Within PBEsol, monoclinic AgAsCuO3 (Pc) is found to have a volume per atom of 12.4 A^3/atom. Cr4N (Pm-3m) was studied in MS-PBEl, where its volume per atom equals 10.6 A^3/atom.